{"formula": "ZnCu4Ir", "sg": "Cmmm", "xc": "DFT-r2SCAN", "absorption of a small sphere in water (400 to 700 nm) [μm²/μm³]": 16, "absorption of a small sphere in water (700 to 1350 nm) [μm²/μm³]": 4.8}
{"formula": "Ti4AgIn3", "sg": "I4/mmm", "xc": "DFT-r2SCAN", "absorption of a small sphere in water (400 to 700 nm) [μm²/μm³]": 16, "absorption of a small sphere in water (700 to 1350 nm) [μm²/μm³]": 5.2}
{"formula": "Pd6Ca2Ge", "sg": "C2/m", "xc": "DFT-r2SCAN", "absorption of a small sphere in water (400 to 700 nm) [μm²/μm³]": 21, "absorption of a small sphere in water (700 to 1350 nm) [μm²/μm³]": 5.1}
{"formula": "Mn2FeNi", "sg": "I-4m2", "xc": "DFT-r2SCAN", "absorption of a small sphere in water (400 to 700 nm) [μm²/μm³]": 9.5, "absorption of a small sphere in water (700 to 1350 nm) [μm²/μm³]": 4.2}
{"formula": "GaZr2Sb3", "sg": "P-4m2", "xc": "DFT-r2SCAN", "absorption of a small sphere in water (400 to 700 nm) [μm²/μm³]": 8.6, "absorption of a small sphere in water (700 to 1350 nm) [μm²/μm³]": 5.8}
{"formula": "Be9Mo2Hf", "sg": "R-3m", "xc": "DFT-r2SCAN", "absorption of a small sphere in water (400 to 700 nm) [μm²/μm³]": 11, "absorption of a small sphere in water (700 to 1350 nm) [μm²/μm³]": 3.3}
{"formula": "BiInAg6", "sg": "Pmm2", "xc": "DFT-r2SCAN", "absorption of a small sphere in water (400 to 700 nm) [μm²/μm³]": 16, "absorption of a small sphere in water (700 to 1350 nm) [μm²/μm³]": 3.4}
{"formula": "InHfRu2", "sg": "Fm-3m", "xc": "DFT-r2SCAN", "absorption of a small sphere in water (400 to 700 nm) [μm²/μm³]": 11, "absorption of a small sphere in water (700 to 1350 nm) [μm²/μm³]": 6.4}
{"formula": "Y3AgAu2Zn2In", "sg": "Amm2", "xc": "DFT-r2SCAN", "absorption of a small sphere in water (400 to 700 nm) [μm²/μm³]": 18, "absorption of a small sphere in water (700 to 1350 nm) [μm²/μm³]": 5.1}
{"formula": "Ga4AgCu3Y2", "sg": "P-4m2", "xc": "DFT-r2SCAN", "absorption of a small sphere in water (400 to 700 nm) [μm²/μm³]": 25, "absorption of a small sphere in water (700 to 1350 nm) [μm²/μm³]": 4.6}
{"formula": "GaSrGe3", "sg": "P21/m", "xc": "DFT-r2SCAN", "absorption of a small sphere in water (400 to 700 nm) [μm²/μm³]": 10, "absorption of a small sphere in water (700 to 1350 nm) [μm²/μm³]": 5.3}
{"formula": "Ca2Ni4As3P", "sg": "P-4m2", "xc": "DFT-r2SCAN", "absorption of a small sphere in water (400 to 700 nm) [μm²/μm³]": 26, "absorption of a small sphere in water (700 to 1350 nm) [μm²/μm³]": 6.5}
{"formula": "Ba4Pd2Pt", "sg": "I-42d", "xc": "DFT-r2SCAN", "absorption of a small sphere in water (400 to 700 nm) [μm²/μm³]": 18, "absorption of a small sphere in water (700 to 1350 nm) [μm²/μm³]": 8.3}
{"formula": "Sc2Pt4GaAl", "sg": "Amm2", "xc": "DFT-r2SCAN", "absorption of a small sphere in water (400 to 700 nm) [μm²/μm³]": 15, "absorption of a small sphere in water (700 to 1350 nm) [μm²/μm³]": 5.9}
{"formula": "CoYP", "sg": "P63/mmc", "xc": "DFT-r2SCAN", "absorption of a small sphere in water (400 to 700 nm) [μm²/μm³]": 31, "absorption of a small sphere in water (700 to 1350 nm) [μm²/μm³]": 5.2}
{"formula": "Ba2AuIn", "sg": "P21/m", "xc": "DFT-r2SCAN", "absorption of a small sphere in water (400 to 700 nm) [μm²/μm³]": 30, "absorption of a small sphere in water (700 to 1350 nm) [μm²/μm³]": 7.9}